CuBi (space group Pmma) (r2SCAN structure, axes b < a < c) was studied in PBEsol + Boltzmann transport with a constant mean free path (remark: not checked against measurements; without dispersion, so weakly bound layers or chains may lie too far apart), where its transverse orbital magnetoresistance Δρ/ρ (averaged over three axes, with field times mean free path at 100 T nm) equals 3.9 %, its transverse orbital magnetoresistance Δρ/ρ (averaged over three axes, with field times mean free path at 1000 T nm) equals 73 %, its longitudinal orbital magnetoresistance Δρ/ρ (averaged over three axes, with field times mean free path at 100 T nm) equals 1.6 % and its longitudinal orbital magnetoresistance Δρ/ρ (averaged over three axes, with field times mean free path at 1000 T nm) equals 21 %. Within LAK + Boltzmann transport with a constant mean free path, triclinic IrTe2 (space group P-1) (r2SCAN structure, axes a < b < c) (remark: not checked against measurements; without dispersion, so weakly bound layers or chains may lie too far apart) is found to have a transverse orbital magnetoresistance Δρ/ρ (averaged over three axes, with field times mean free path at 100 T nm) of 3.2 %, a transverse orbital magnetoresistance Δρ/ρ (averaged over three axes, with field times mean free path at 1000 T nm) of 81 %, a longitudinal orbital magnetoresistance Δρ/ρ (averaged over three axes, with field times mean free path at 100 T nm) of 1.6 % and a longitudinal orbital magnetoresistance Δρ/ρ (averaged over three axes, with field times mean free path at 1000 T nm) of 28 %. Within PBEsol + Boltzmann transport with a constant mean free path, the iridium copper boride IrCuB (space group Fdd2) (r2SCAN-optimized geometry with lattice parameters c < a < b) (remark: not checked against measurements) is found to have a transverse orbital magnetoresistance Δρ/ρ (averaged over three axes, with field times mean free path at 100 T nm) of 2.6 %, a transverse orbital magnetoresistance Δρ/ρ (averaged over three axes, with field times mean free path at 1000 T nm) of 69 %, a longitudinal orbital magnetoresistance Δρ/ρ (averaged over three axes, with field times mean free path at 100 T nm) of 1.2 % and a longitudinal orbital magnetoresistance Δρ/ρ (averaged over three axes, with field times mean free path at 1000 T nm) of 21 %. Within r2SCAN + Boltzmann transport with a constant mean free path, Y2Ni2In intermetallic (space group Cmmm) (r2SCAN-optimized geometry with lattice parameters c < a < b) (remark: not checked against measurements) is found to have a transverse orbital magnetoresistance Δρ/ρ (averaged over three axes, with field times mean free path at 100 T nm) of 1.9 %, a transverse orbital magnetoresistance Δρ/ρ (averaged over three axes, with field times mean free path at 1000 T nm) of 50 %, a longitudinal orbital magnetoresistance Δρ/ρ (averaged over three axes, with field times mean free path at 100 T nm) of 0.79 % and a longitudinal orbital magnetoresistance Δρ/ρ (averaged over three axes, with field times mean free path at 1000 T nm) of 16 %. Within PBEsol + Boltzmann transport with a constant mean free path, YAg2In (space group Fm-3m) (r2SCAN structure) (remark: not checked against measurements) is found to have a transverse orbital magnetoresistance Δρ/ρ (averaged over three axes, with field times mean free path at 100 T nm) of 1.5 %, a transverse orbital magnetoresistance Δρ/ρ (averaged over three axes, with field times mean free path at 1000 T nm) of 53 %, a longitudinal orbital magnetoresistance Δρ/ρ (averaged over three axes, with field times mean free path at 100 T nm) of 0.85 % and a longitudinal orbital magnetoresistance Δρ/ρ (averaged over three axes, with field times mean free path at 1000 T nm) of 14 %. the tantalum selenide Ta2Se3 (space group P21/m) (r2SCAN-relaxed structure, b < a < c) was studied in LAK + Boltzmann transport with a constant mean free path (remark: not checked against measurements), where its transverse orbital magnetoresistance Δρ/ρ (averaged over three axes, with field times mean free path at 100 T nm) equals 3.5 %, its transverse orbital magnetoresistance Δρ/ρ (averaged over three axes, with field times mean free path at 1000 T nm) equals 85 %, its longitudinal orbital magnetoresistance Δρ/ρ (averaged over three axes, with field times mean free path at 100 T nm) equals 1.9 % and its longitudinal orbital magnetoresistance Δρ/ρ (averaged over three axes, with field times mean free path at 1000 T nm) equals 34 %. LiSn intermetallic (space group P2/m) (r2SCAN-relaxed structure, b < a < c) was studied in r2SCAN + Boltzmann transport with a constant mean free path (remark: not checked against measurements), where its transverse orbital magnetoresistance Δρ/ρ (averaged over three axes, with field times mean free path at 100 T nm) equals 3.0 %, its transverse orbital magnetoresistance Δρ/ρ (averaged over three axes, with field times mean free path at 1000 T nm) equals 55 %, its longitudinal orbital magnetoresistance Δρ/ρ (averaged over three axes, with field times mean free path at 100 T nm) equals 1.5 % and its longitudinal orbital magnetoresistance Δρ/ρ (averaged over three axes, with field times mean free path at 1000 T nm) equals 29 %. Within r2SCAN + Boltzmann transport with a constant mean free path, the rubidium telluride RbTe6 (space group C2/c) (r2SCAN-relaxed structure, b < a < c) (remark: not checked against measurements; without dispersion, so weakly bound layers or chains may lie too far apart) is found to have a transverse orbital magnetoresistance Δρ/ρ (averaged over three axes, with field times mean free path at 100 T nm) of 2.5 %, a transverse orbital magnetoresistance Δρ/ρ (averaged over three axes, with field times mean free path at 1000 T nm) of 130 %, a longitudinal orbital magnetoresistance Δρ/ρ (averaged over three axes, with field times mean free path at 100 T nm) of 1.4 % and a longitudinal orbital magnetoresistance Δρ/ρ (averaged over three axes, with field times mean free path at 1000 T nm) of 53 %. Within HSE06 + Boltzmann transport with a constant mean free path, Sc4NCl6 (space group Pbam) (r2SCAN-optimized geometry with lattice parameters c < a < b) (remark: not checked against measurements) is found to have a transverse orbital magnetoresistance Δρ/ρ (averaged over three axes, with field times mean free path at 100 T nm) of 1.2 %, a transverse orbital magnetoresistance Δρ/ρ (averaged over three axes, with field times mean free path at 1000 T nm) of 44 %, a longitudinal orbital magnetoresistance Δρ/ρ (averaged over three axes, with field times mean free path at 100 T nm) of 1.7 % and a longitudinal orbital magnetoresistance Δρ/ρ (averaged over three axes, with field times mean free path at 1000 T nm) of 63 %. Within PBEsol + Boltzmann transport with a constant mean free path, LuPdGa (space group Pnma) (r2SCAN structure, axes b < a < c) (remark: not checked against measurements) is found to have a transverse orbital magnetoresistance Δρ/ρ (averaged over three axes, with field times mean free path at 100 T nm) of 2.3 %, a transverse orbital magnetoresistance Δρ/ρ (averaged over three axes, with field times mean free path at 1000 T nm) of 51 %, a longitudinal orbital magnetoresistance Δρ/ρ (averaged over three axes, with field times mean free path at 100 T nm) of 1.3 % and a longitudinal orbital magnetoresistance Δρ/ρ (averaged over three axes, with field times mean free path at 1000 T nm) of 21 %. Ni6Si2B (space group P-62m) (geometry optimized at the r²SCAN level) was studied in HSE06 + Boltzmann transport with a constant mean free path (remark: not checked against measurements), where its transverse orbital magnetoresistance Δρ/ρ (averaged over three axes, with field times mean free path at 100 T nm) equals 1.1 %, its transverse orbital magnetoresistance Δρ/ρ (averaged over three axes, with field times mean free path at 1000 T nm) equals 36 %, its longitudinal orbital magnetoresistance Δρ/ρ (averaged over three axes, with field times mean free path at 100 T nm) equals 0.45 % and its longitudinal orbital magnetoresistance Δρ/ρ (averaged over three axes, with field times mean free path at 1000 T nm) equals 12 %. NbAu2 intermetallic (space group P6/mmm) (geometry optimized at the r²SCAN level) was studied in HSE06 + Boltzmann transport with a constant mean free path (remark: not checked against measurements; the lattice has imaginary phonons at 295 K in one or more functionals), where its transverse orbital magnetoresistance Δρ/ρ (averaged over three axes, with field times mean free path at 100 T nm) equals 0.85 %, its transverse orbital magnetoresistance Δρ/ρ (averaged over three axes, with field times mean free path at 1000 T nm) equals 39 %, its longitudinal orbital magnetoresistance Δρ/ρ (averaged over three axes, with field times mean free path at 100 T nm) equals 0.13 % and its longitudinal orbital magnetoresistance Δρ/ρ (averaged over three axes, with field times mean free path at 1000 T nm) equals 2.3 %. the scandium copper silicide Sc3Cu4Si4 (space group Immm) (relaxed using the r2SCAN functional, a the shortest axis and c the longest) was studied in r2SCAN + Boltzmann transport with a constant mean free path (remark: not checked against measurements), where its transverse orbital magnetoresistance Δρ/ρ (averaged over three axes, with field times mean free path at 100 T nm) equals 1.2 %, its transverse orbital magnetoresistance Δρ/ρ (averaged over three axes, with field times mean free path at 1000 T nm) equals 30 %, its longitudinal orbital magnetoresistance Δρ/ρ (averaged over three axes, with field times mean free path at 100 T nm) equals 0.37 % and its longitudinal orbital magnetoresistance Δρ/ρ (averaged over three axes, with field times mean free path at 1000 T nm) equals 5.8 %. NaIrO3 (space group Cmcm) (r2SCAN structure, axes a < c < b) was studied in PBEsol + Boltzmann transport with a constant mean free path (remark: not checked against measurements), where its transverse orbital magnetoresistance Δρ/ρ (averaged over three axes, with field times mean free path at 100 T nm) equals 1.0 %, its transverse orbital magnetoresistance Δρ/ρ (averaged over three axes, with field times mean free path at 1000 T nm) equals 33 %, its longitudinal orbital magnetoresistance Δρ/ρ (averaged over three axes, with field times mean free path at 100 T nm) equals 1.0 % and its longitudinal orbital magnetoresistance Δρ/ρ (averaged over three axes, with field times mean free path at 1000 T nm) equals 23 %. Within HSE06 + Boltzmann transport with a constant mean free path, SrAu5 intermetallic (space group P6/mmm) (geometry optimized at the r²SCAN level) (remark: not checked against measurements) is found to have a transverse orbital magnetoresistance Δρ/ρ (averaged over three axes, with field times mean free path at 100 T nm) of 3.4 %, a transverse orbital magnetoresistance Δρ/ρ (averaged over three axes, with field times mean free path at 1000 T nm) of 63 %, a longitudinal orbital magnetoresistance Δρ/ρ (averaged over three axes, with field times mean free path at 100 T nm) of 1.7 % and a longitudinal orbital magnetoresistance Δρ/ρ (averaged over three axes, with field times mean free path at 1000 T nm) of 28 %. Within r2SCAN+SOC + Boltzmann transport with a constant mean free path, ScPdSn intermetallic (space group P-62c) (geometry optimized at the r²SCAN level) (remark: not checked against measurements) is found to have a transverse orbital magnetoresistance Δρ/ρ (averaged over three axes, with field times mean free path at 100 T nm) of 2.9 %, a transverse orbital magnetoresistance Δρ/ρ (averaged over three axes, with field times mean free path at 1000 T nm) of 68 %, a longitudinal orbital magnetoresistance Δρ/ρ (averaged over three axes, with field times mean free path at 100 T nm) of 0.87 % and a longitudinal orbital magnetoresistance Δρ/ρ (averaged over three axes, with field times mean free path at 1000 T nm) of 16 %. Within HSE06 + Boltzmann transport with a constant mean free path, Pt2In3 intermetallic (space group P-3m1) (geometry optimized at the r²SCAN level) (remark: not checked against measurements) is found to have a transverse orbital magnetoresistance Δρ/ρ (averaged over three axes, with field times mean free path at 100 T nm) of 1.0 %, a transverse orbital magnetoresistance Δρ/ρ (averaged over three axes, with field times mean free path at 1000 T nm) of 29 %, a longitudinal orbital magnetoresistance Δρ/ρ (averaged over three axes, with field times mean free path at 100 T nm) of 0.47 % and a longitudinal orbital magnetoresistance Δρ/ρ (averaged over three axes, with field times mean free path at 1000 T nm) of 10 %. Mg4Ir7As6 (space group Im-3m) (r2SCAN structure) was studied in r2SCAN+SOC + Boltzmann transport with a constant mean free path (remark: not checked against measurements), where its transverse orbital magnetoresistance Δρ/ρ (averaged over three axes, with field times mean free path at 100 T nm) equals 2.4 %, its transverse orbital magnetoresistance Δρ/ρ (averaged over three axes, with field times mean free path at 1000 T nm) equals 38 %, its longitudinal orbital magnetoresistance Δρ/ρ (averaged over three axes, with field times mean free path at 100 T nm) equals 0.89 % and its longitudinal orbital magnetoresistance Δρ/ρ (averaged over three axes, with field times mean free path at 1000 T nm) equals 18 %. Within PBEsol + Boltzmann transport with a constant mean free path, the barium zinc silicide BaZn2Si2 (space group I4/mmm) (geometry optimized at the r²SCAN level) (remark: not checked against measurements) is found to have a transverse orbital magnetoresistance Δρ/ρ (averaged over three axes, with field times mean free path at 100 T nm) of 3.8 %, a transverse orbital magnetoresistance Δρ/ρ (averaged over three axes, with field times mean free path at 1000 T nm) of 72 %, a longitudinal orbital magnetoresistance Δρ/ρ (averaged over three axes, with field times mean free path at 100 T nm) of 2.4 % and a longitudinal orbital magnetoresistance Δρ/ρ (averaged over three axes, with field times mean free path at 1000 T nm) of 28 %. SrAu3In3 (space group Pmmn) (r2SCAN structure, axes a < b < c) was studied in PBEsol + Boltzmann transport with a constant mean free path (remark: not checked against measurements), where its transverse orbital magnetoresistance Δρ/ρ (averaged over three axes, with field times mean free path at 100 T nm) equals 4.7 %, its transverse orbital magnetoresistance Δρ/ρ (averaged over three axes, with field times mean free path at 1000 T nm) equals 83 %, its longitudinal orbital magnetoresistance Δρ/ρ (averaged over three axes, with field times mean free path at 100 T nm) equals 2.8 % and its longitudinal orbital magnetoresistance Δρ/ρ (averaged over three axes, with field times mean free path at 1000 T nm) equals 32 %. Within LAK + Boltzmann transport with a constant mean free path, the titanium germanide Ti6Ge5 (space group Ibam) (r2SCAN-optimized geometry with lattice parameters c < a < b) (remark: not checked against measurements) is found to have a transverse orbital magnetoresistance Δρ/ρ (averaged over three axes, with field times mean free path at 100 T nm) of 4.7 %, a transverse orbital magnetoresistance Δρ/ρ (averaged over three axes, with field times mean free path at 1000 T nm) of 94 %, a longitudinal orbital magnetoresistance Δρ/ρ (averaged over three axes, with field times mean free path at 100 T nm) of 2.1 % and a longitudinal orbital magnetoresistance Δρ/ρ (averaged over three axes, with field times mean free path at 1000 T nm) of 31 %. Within LAK + Boltzmann transport with a constant mean free path, the lutetium telluride LuTe3 (space group Cmcm) (structure optimized with r2SCAN, axes chosen so that b > c > a) (remark: not checked against measurements; without dispersion, so weakly bound layers or chains may lie too far apart) is found to have a transverse orbital magnetoresistance Δρ/ρ (averaged over three axes, with field times mean free path at 100 T nm) of 1.8 %, a transverse orbital magnetoresistance Δρ/ρ (averaged over three axes, with field times mean free path at 1000 T nm) of 83 %, a longitudinal orbital magnetoresistance Δρ/ρ (averaged over three axes, with field times mean free path at 100 T nm) of 0.61 % and a longitudinal orbital magnetoresistance Δρ/ρ (averaged over three axes, with field times mean free path at 1000 T nm) of 16 %. Within LAK + Boltzmann transport with a constant mean free path, Hf2PbC MAX phase (geometry optimized at the r²SCAN level) (remark: not checked against measurements) is found to have a transverse orbital magnetoresistance Δρ/ρ (averaged over three axes, with field times mean free path at 100 T nm) of 1.6 %, a transverse orbital magnetoresistance Δρ/ρ (averaged over three axes, with field times mean free path at 1000 T nm) of 42 %, a longitudinal orbital magnetoresistance Δρ/ρ (averaged over three axes, with field times mean free path at 100 T nm) of 0.83 % and a longitudinal orbital magnetoresistance Δρ/ρ (averaged over three axes, with field times mean free path at 1000 T nm) of 13 %. the silver oxide AgO (space group P42/mmc) (geometry optimized at the r²SCAN level) was studied in r2SCAN+SOC + Boltzmann transport with a constant mean free path (remark: not checked against measurements), where its transverse orbital magnetoresistance Δρ/ρ (averaged over three axes, with field times mean free path at 100 T nm) equals 0.69 %, its transverse orbital magnetoresistance Δρ/ρ (averaged over three axes, with field times mean free path at 1000 T nm) equals 24 %, its longitudinal orbital magnetoresistance Δρ/ρ (averaged over three axes, with field times mean free path at 100 T nm) equals 0.22 % and its longitudinal orbital magnetoresistance Δρ/ρ (averaged over three axes, with field times mean free path at 1000 T nm) equals 7.9 %. Within LAK + Boltzmann transport with a constant mean free path, YIrSn intermetallic (space group Pnma) (r2SCAN-relaxed structure, b < a < c) (remark: not checked against measurements) is found to have a transverse orbital magnetoresistance Δρ/ρ (averaged over three axes, with field times mean free path at 100 T nm) of 2.4 %, a transverse orbital magnetoresistance Δρ/ρ (averaged over three axes, with field times mean free path at 1000 T nm) of 49 %, a longitudinal orbital magnetoresistance Δρ/ρ (averaged over three axes, with field times mean free path at 100 T nm) of 1.0 % and a longitudinal orbital magnetoresistance Δρ/ρ (averaged over three axes, with field times mean free path at 1000 T nm) of 17 %. RhSn4 intermetallic (space group I41/acd) (geometry optimized at the r²SCAN level) was studied in r2SCAN+SOC + Boltzmann transport with a constant mean free path (remark: not checked against measurements), where its transverse orbital magnetoresistance Δρ/ρ (averaged over three axes, with field times mean free path at 100 T nm) equals 5.7 %, its transverse orbital magnetoresistance Δρ/ρ (averaged over three axes, with field times mean free path at 1000 T nm) equals 96 %, its longitudinal orbital magnetoresistance Δρ/ρ (averaged over three axes, with field times mean free path at 100 T nm) equals 2.2 % and its longitudinal orbital magnetoresistance Δρ/ρ (averaged over three axes, with field times mean free path at 1000 T nm) equals 29 %. Within r2SCAN + Boltzmann transport with a constant mean free path, CaRh2P2 (space group I4/mmm) (r2SCAN structure) (remark: not checked against measurements) is found to have a transverse orbital magnetoresistance Δρ/ρ (averaged over three axes, with field times mean free path at 100 T nm) of 1.9 %, a transverse orbital magnetoresistance Δρ/ρ (averaged over three axes, with field times mean free path at 1000 T nm) of 62 %, a longitudinal orbital magnetoresistance Δρ/ρ (averaged over three axes, with field times mean free path at 100 T nm) of 0.79 % and a longitudinal orbital magnetoresistance Δρ/ρ (averaged over three axes, with field times mean free path at 1000 T nm) of 15 %. Within HSE06 + Boltzmann transport with a constant mean free path, WC-type ZrTe (geometry optimized at the r²SCAN level) (remark: not checked against measurements; its Fermi surface is small, so slight doping could change this greatly) is found to have a transverse orbital magnetoresistance Δρ/ρ (averaged over three axes, with field times mean free path at 100 T nm) of 2.1 %, a transverse orbital magnetoresistance Δρ/ρ (averaged over three axes, with field times mean free path at 1000 T nm) of 120 %, a longitudinal orbital magnetoresistance Δρ/ρ (averaged over three axes, with field times mean free path at 100 T nm) of 0.25 % and a longitudinal orbital magnetoresistance Δρ/ρ (averaged over three axes, with field times mean free path at 1000 T nm) of 3.0 %. Lu6MoSb2 (space group P-62m) (r2SCAN structure) was studied in r2SCAN + Boltzmann transport with a constant mean free path (remark: not checked against measurements; without dispersion, so weakly bound layers or chains may lie too far apart), where its transverse orbital magnetoresistance Δρ/ρ (averaged over three axes, with field times mean free path at 100 T nm) equals 4.3 %, its transverse orbital magnetoresistance Δρ/ρ (averaged over three axes, with field times mean free path at 1000 T nm) equals 170 %, its longitudinal orbital magnetoresistance Δρ/ρ (averaged over three axes, with field times mean free path at 100 T nm) equals 1.6 % and its longitudinal orbital magnetoresistance Δρ/ρ (averaged over three axes, with field times mean free path at 1000 T nm) equals 28 %. Within HSE06 + Boltzmann transport with a constant mean free path, LaPt2Ge2 (space group P21/c) (r2SCAN structure, axes b < c < a) (remark: not checked against measurements) is found to have a transverse orbital magnetoresistance Δρ/ρ (averaged over three axes, with field times mean free path at 100 T nm) of 4.4 %, a transverse orbital magnetoresistance Δρ/ρ (averaged over three axes, with field times mean free path at 1000 T nm) of 93 %, a longitudinal orbital magnetoresistance Δρ/ρ (averaged over three axes, with field times mean free path at 100 T nm) of 2.1 % and a longitudinal orbital magnetoresistance Δρ/ρ (averaged over three axes, with field times mean free path at 1000 T nm) of 30 %. Within HSE06 + Boltzmann transport with a constant mean free path, Hf2Al intermetallic (space group I4/mcm) (geometry optimized at the r²SCAN level) (remark: not checked against measurements) is found to have a transverse orbital magnetoresistance Δρ/ρ (averaged over three axes, with field times mean free path at 100 T nm) of 1.7 %, a transverse orbital magnetoresistance Δρ/ρ (averaged over three axes, with field times mean free path at 1000 T nm) of 35 %, a longitudinal orbital magnetoresistance Δρ/ρ (averaged over three axes, with field times mean free path at 100 T nm) of 1.0 % and a longitudinal orbital magnetoresistance Δρ/ρ (averaged over three axes, with field times mean free path at 1000 T nm) of 17 %. the yttrium nickel boride YNiB4 (space group I4/mmm) (geometry optimized at the r²SCAN level) was studied in PBEsol + Boltzmann transport with a constant mean free path (remark: not checked against measurements), where its transverse orbital magnetoresistance Δρ/ρ (averaged over three axes, with field times mean free path at 100 T nm) equals 2.3 %, its transverse orbital magnetoresistance Δρ/ρ (averaged over three axes, with field times mean free path at 1000 T nm) equals 49 %, its longitudinal orbital magnetoresistance Δρ/ρ (averaged over three axes, with field times mean free path at 100 T nm) equals 1.0 % and its longitudinal orbital magnetoresistance Δρ/ρ (averaged over three axes, with field times mean free path at 1000 T nm) equals 24 %.